- (Na, F) co-substituted perovskite SrHfO₃ (1 Na on Sr sites and 1 F on O sites per 8 formula units), configuration: lowest-energy found, stress: none, space group: Pm: r2SCAN+rVV10 (remark: not checked against measurements) average Sr–ligand bond length 2.676 Å, shortest Sr bond length 2.490 Å, effective coordination number (ECoN) of Sr 8.2, maximum strontium offset with respect to its site in the ideal structure 0.22 Å, average Na–ligand bond length 2.639 Å, shortest Na bond length 2.453 Å
- Sn-doped SrHfO₃ perovskite (6 Sn replacing Hf per 8 f.u.), SQS, no configurational averaging, zero stress, space group: P1̄: r2SCAN+rVV10 (remark: not checked against measurements) average Sr–ligand bond length 2.683 Å, shortest Sr bond length 2.509 Å, effective coordination number (ECoN) of Sr 8.4, maximum strontium offset with respect to its site in the ideal structure 0.16 Å, average Sn–ligand bond length 2.058 Å, shortest Sn bond length 2.044 Å
- (110)-oriented SrTiO₃/SrZrO₃ perovskite superlattice, layers alternately 2 and 2 cation planes thick, stress-free, Pc space group: r2SCAN+rVV10 (remark: not checked against measurements) average Sr–ligand bond length 2.704 Å, shortest Sr bond length 2.481 Å, effective coordination number (ECoN) of Sr 9.3, maximum strontium offset with respect to its site in the ideal structure 0.27 Å, average Ti–ligand bond length 1.947 Å, shortest Ti bond length 1.840 Å